First-principles data

According to DFT-r2SCAN, a Ga-for-Al substitution in AlAs (neutral charge state) has a Ga–As interatomic distance (4 closest As neighbours) of 2.46 Å and a k_stretch(Ga–As) for the 4 nearest As atoms of 5.4 eV/Å².